NiCl2(10-14), ligand transfer Cl* + BBr3 → Br* + BClBr2, which hands Br to a top Ni atom (originally bonded to 5 Cl), 1.44 nm² cell | r2SCAN+rVV10 (remark: the saddle may be that of another motion) | qTS(Ni) of the reacting atom (Bader): 1.03 e | qTS(Cl) of the reacting atom (Bader): -0.70 e | qTS(B) of the reacting atom (Bader): 1.86 e | qTS(Br) of the reacting atom (Bader): -0.54 e